Computed values

Compound	Space group	Theory	Calculated Eg (direct) [eV]
cubic ordered Rb0.5K0.5I	#225	HSE06	4.80